Compound	Space group	Theory	Remark	Result	experimental value
cuprite (dicopper oxide)	-	Boltzmann equation in the hybrid HSE06	-	HSE06 Boltzmann-transport lattice thermal conductivity anisotropy (highest/lowest direction) at 300 K 1.00; phonon thermal conductivity κph in the direction where it is lowest, from the Boltzmann equation with HSE06 at 300 K 8.02 W m⁻¹ K⁻¹; mean fractional phonon linewidth ⟨Γ/ω⟩ at T = 300 K from HSE06 1.2 %; HSE06-BTE ⟨κl⟩ at 300 K 8.02 W m⁻¹ K⁻¹	thermal conductivity 5.58 W/(m K) (cuprite, 299 K)
LiY2TlO	P4/mmm	Boltzmann equation in the hybrid HSE06	without scattering by electrons; metallic, and in good metals electrons carry most of the heat; the lattice part leaves out scattering by electrons, so may be too high	HSE06 Boltzmann-transport lattice thermal conductivity anisotropy (highest/lowest direction) at 300 K 1.60; phonon thermal conductivity κph at 300 K in the direction of poorest heat conduction, calculated with HSE06 4.24 W m⁻¹ K⁻¹; HSE06-BTE ⟨κl⟩ at 300 K 5.93 W m⁻¹ K⁻¹	-
Ca2FeNbO6	P21/c	Boltzmann equation in the hybrid HSE06	without scattering by spins	HSE06 Boltzmann-transport lattice thermal conductivity anisotropy (highest/lowest direction) at 300 K 1.13; phonon thermal conductivity κph in the direction where it is lowest, from the Boltzmann equation with HSE06 at 300 K 4.28 W m⁻¹ K⁻¹; average lattice thermal conductivity at 300 K (HSE06) 4.61 W m⁻¹ K⁻¹	-
VSO4	Cmcm	Boltzmann equation in the hybrid HSE06	without scattering by spins	HSE06 Boltzmann-transport lattice thermal conductivity anisotropy (highest/lowest direction) at 300 K 1.41; phonon thermal conductivity κph in the direction where it is lowest, from the Boltzmann equation with HSE06 at 300 K 10.99 W m⁻¹ K⁻¹; HSE06-BTE ⟨κl⟩ at 300 K 12.54 W m⁻¹ K⁻¹; isotropically averaged κph for 50 nm grains at 300 K at the HSE06 level 7.2 W m⁻¹ K⁻¹	-
wurtsalt ZnZrN2	-	Boltzmann equation in the hybrid HSE06	-	HSE06 Boltzmann-transport lattice thermal conductivity anisotropy (highest/lowest direction) at 300 K 1.07; phonon thermal conductivity κph in the direction where it is lowest, from the Boltzmann equation with HSE06 at 300 K 8.87 W m⁻¹ K⁻¹; mean fractional phonon linewidth ⟨Γ/ω⟩ at T = 300 K from HSE06 3.0 %; HSE06-BTE ⟨κl⟩ at 300 K 9.27 W m⁻¹ K⁻¹	-
PtVO4	I41md	Boltzmann equation in the hybrid HSE06	without scattering by spins	HSE06 Boltzmann-transport lattice thermal conductivity anisotropy (highest/lowest direction) at 300 K 1.50; phonon thermal conductivity κph in the direction where it is lowest, from the Boltzmann equation with HSE06 at 300 K 18.72 W m⁻¹ K⁻¹; average lattice thermal conductivity at 300 K (HSE06) 21.86 W m⁻¹ K⁻¹	-
Gd2MoO6	C2/c	Boltzmann equation in the hybrid HSE06	without scattering by spins	HSE06 Boltzmann-transport lattice thermal conductivity anisotropy (highest/lowest direction) at 300 K 1.34; phonon thermal conductivity κph at 300 K in the direction of poorest heat conduction, calculated with HSE06 1.99 W m⁻¹ K⁻¹; HSE06-BTE ⟨κl⟩ at 300 K 2.24 W m⁻¹ K⁻¹	-
Ge2Te3	P-31m	Boltzmann equation in the hybrid HSE06+D3	without scattering by electrons	HSE06 Boltzmann-transport lattice thermal conductivity anisotropy (highest/lowest direction) at 300 K 1.40; phonon thermal conductivity κph in the direction where it is lowest, from the Boltzmann equation with HSE06 at 300 K 1.53 W m⁻¹ K⁻¹; average lattice thermal conductivity at 300 K (HSE06) 1.93 W m⁻¹ K⁻¹	-
defect chalcopyrite cobalt thiogallate	-	Boltzmann equation in the hybrid HSE06	without scattering by spins	HSE06 Boltzmann-transport lattice thermal conductivity anisotropy (highest/lowest direction) at 300 K 1.35; phonon thermal conductivity κph in the direction where it is lowest, from the Boltzmann equation with HSE06 at 300 K 15.67 W m⁻¹ K⁻¹; average lattice thermal conductivity at 300 K (HSE06) 17.5 W m⁻¹ K⁻¹	-
NaGd2Se3	Immm	Boltzmann equation in the hybrid HSE06	without scattering by electrons or spins, k-mesh untested; metallic, and in good metals electrons carry most of the heat; the lattice part leaves out scattering by electrons, so may be too high	HSE06 Boltzmann-transport lattice thermal conductivity anisotropy (highest/lowest direction) at 300 K 1.83; phonon thermal conductivity κph in the direction where it is lowest, from the Boltzmann equation with HSE06 at 300 K 4.65 W m⁻¹ K⁻¹; average lattice thermal conductivity at 300 K (HSE06) 6.54 W m⁻¹ K⁻¹	-
Sr3IrO6	P21/c	Boltzmann equation in the hybrid HSE06	without scattering by spins	HSE06 Boltzmann-transport lattice thermal conductivity anisotropy (highest/lowest direction) at 300 K 1.19; phonon thermal conductivity κph in the direction where it is lowest, from the Boltzmann equation with HSE06 at 300 K 1.79 W m⁻¹ K⁻¹; average lattice thermal conductivity at 300 K (HSE06) 1.95 W m⁻¹ K⁻¹	-
LiSnP	R-3m	Boltzmann equation in the hybrid HSE06	without scattering by electrons; metallic, and in good metals electrons carry most of the heat; the lattice part leaves out scattering by electrons, so may be too high	HSE06 Boltzmann-transport lattice thermal conductivity anisotropy (highest/lowest direction) at 300 K 1.48; phonon thermal conductivity κph in the direction where it is lowest, from the Boltzmann equation with HSE06 at 300 K 2.66 W m⁻¹ K⁻¹; average lattice thermal conductivity at 300 K (HSE06) 3.51 W m⁻¹ K⁻¹	-
double perovskite Ba2MnMoO6	-	Boltzmann equation in the hybrid HSE06	without scattering by spins	HSE06 Boltzmann-transport lattice thermal conductivity anisotropy (highest/lowest direction) at 300 K 1.00; phonon thermal conductivity κph in the direction where it is lowest, from the Boltzmann equation with HSE06 at 300 K 3.22 W m⁻¹ K⁻¹; average lattice thermal conductivity at 300 K (HSE06) 3.22 W m⁻¹ K⁻¹	-
Y2Te5	Cmcm	Boltzmann equation in the hybrid HSE06+D3	without scattering by electrons; metallic, and in good metals electrons carry most of the heat; the lattice part leaves out scattering by electrons, so may be too high	HSE06 Boltzmann-transport lattice thermal conductivity anisotropy (highest/lowest direction) at 300 K 4.33; phonon thermal conductivity κph in the direction where it is lowest, from the Boltzmann equation with HSE06 at 300 K 1.30 W m⁻¹ K⁻¹; average lattice thermal conductivity at 300 K (HSE06) 4.15 W m⁻¹ K⁻¹	-
Ba2VCl6	P21/c	Boltzmann equation in the hybrid HSE06	without scattering by spins	HSE06 Boltzmann-transport lattice thermal conductivity anisotropy (highest/lowest direction) at 300 K 1.33; phonon thermal conductivity κph in the direction where it is lowest, from the Boltzmann equation with HSE06 at 300 K 0.65 W m⁻¹ K⁻¹; average lattice thermal conductivity at 300 K (HSE06) 0.79 W m⁻¹ K⁻¹	-
LuMoO4	C2/c	Boltzmann equation in the hybrid HSE06	without scattering by spins	HSE06 Boltzmann-transport lattice thermal conductivity anisotropy (highest/lowest direction) at 300 K 1.31; phonon thermal conductivity κph in the direction where it is lowest, from the Boltzmann equation with HSE06 at 300 K 4.42 W m⁻¹ K⁻¹; average lattice thermal conductivity at 300 K (HSE06) 5.25 W m⁻¹ K⁻¹	-
SrV2O5	Pmmn	Boltzmann equation in the hybrid HSE06	without scattering by spins	HSE06 Boltzmann-transport lattice thermal conductivity anisotropy (highest/lowest direction) at 300 K 2.12; phonon thermal conductivity κph in the direction where it is lowest, from the Boltzmann equation with HSE06 at 300 K 4.08 W m⁻¹ K⁻¹; average lattice thermal conductivity at 300 K (HSE06) 6.4 W m⁻¹ K⁻¹	-
double perovskite strontium copper tellurate	-	Boltzmann equation in the hybrid HSE06	without scattering by spins	HSE06 Boltzmann-transport lattice thermal conductivity anisotropy (highest/lowest direction) at 300 K 1.31; phonon thermal conductivity κph in the direction where it is lowest, from the Boltzmann equation with HSE06 at 300 K 1.73 W m⁻¹ K⁻¹; HSE06-BTE ⟨κl⟩ at 300 K 2.09 W m⁻¹ K⁻¹; isotropically averaged κph for 20 nm grains at 300 K at the HSE06 level 1.52 W m⁻¹ K⁻¹	-
Mg4VO5	I4/m	Boltzmann equation in the hybrid HSE06	without scattering by spins	HSE06 Boltzmann-transport lattice thermal conductivity anisotropy (highest/lowest direction) at 300 K 1.03; phonon thermal conductivity κph at 300 K in the direction of poorest heat conduction, calculated with HSE06 31.9 W m⁻¹ K⁻¹; HSE06-BTE ⟨κl⟩ at 300 K 32.29 W m⁻¹ K⁻¹	-
Cu2MgO4	I41/amd	Boltzmann equation in the hybrid HSE06	-	HSE06 Boltzmann-transport lattice thermal conductivity anisotropy (highest/lowest direction) at 300 K 7.28; phonon thermal conductivity κph in the direction where it is lowest, from the Boltzmann equation with HSE06 at 300 K 6.53 W m⁻¹ K⁻¹; mean fractional phonon linewidth ⟨Γ/ω⟩ at T = 300 K from HSE06 0.9 %; HSE06-BTE ⟨κl⟩ at 300 K 33.85 W m⁻¹ K⁻¹	-
CuV2O6 (copper(II) metavanadate)	P-1	Boltzmann equation in the hybrid HSE06	without scattering by spins	HSE06 Boltzmann-transport lattice thermal conductivity anisotropy (highest/lowest direction) at 300 K 2.48; phonon thermal conductivity κph in the direction where it is lowest, from the Boltzmann equation with HSE06 at 300 K 2.33 W m⁻¹ K⁻¹; average lattice thermal conductivity at 300 K (HSE06) 4.12 W m⁻¹ K⁻¹	-
chalcopyrite ZGP	I-42d	Boltzmann equation in the hybrid HSE06	-	HSE06 Boltzmann-transport lattice thermal conductivity anisotropy (highest/lowest direction) at 300 K 1.05; phonon thermal conductivity κph in the direction where it is lowest, from the Boltzmann equation with HSE06 at 300 K 40.09 W m⁻¹ K⁻¹; mean fractional phonon linewidth ⟨Γ/ω⟩ at T = 300 K from HSE06 0.7 %; HSE06-BTE ⟨κl⟩ at 300 K 40.70 W m⁻¹ K⁻¹	thermal conductivity 0.35 W/(cm K), or 35 W/(m K) (chalcopyrite, single crystal)
BeZnGe2Sb4	I-42m	Boltzmann equation in the hybrid HSE06	without scattering by electrons; metallic, and in good metals electrons carry most of the heat; the lattice part leaves out scattering by electrons, so may be too high	HSE06 Boltzmann-transport lattice thermal conductivity anisotropy (highest/lowest direction) at 300 K 1.14; phonon thermal conductivity κph in the direction where it is lowest, from the Boltzmann equation with HSE06 at 300 K 24.49 W m⁻¹ K⁻¹; average lattice thermal conductivity at 300 K (HSE06) 26.7 W m⁻¹ K⁻¹	-
Gd3InO6	R-3	Boltzmann equation in the hybrid HSE06	without scattering by spins	HSE06 Boltzmann-transport lattice thermal conductivity anisotropy (highest/lowest direction) at 300 K 1.12; phonon thermal conductivity κph in the direction where it is lowest, from the Boltzmann equation with HSE06 at 300 K 9.40 W m⁻¹ K⁻¹; average lattice thermal conductivity at 300 K (HSE06) 10.19 W m⁻¹ K⁻¹	-